According to rev-vdW-DF2, cubic Nd3Te4 (I-43d) has a cell parameter a of 9.480 angstrom. Experiment gives it a = 9.43 Å (Th3P4 type).